When TiPd2Zn [P4/mmm, no. 123] (+3% biaxial strain in (001), no Poisson relaxation) is calculated with DFT (PBEsol), the calculated band gap is 0.00 eV.
We ran HSE06 hybrid DFT on InGaSeTe [Ima2, no. 46] and found that its calculated smallest direct gap is 0.930 eV.
We ran DFT (PBEsol) on VTaO4 [P-4m2] (at 4.5 GPa) and found that its largest spin moment on one atom is 1.830 μB.
When TiTaN2 [P-3m1, no. 164] is calculated with DFT (PBE), the bulk modulus is 288 GPa.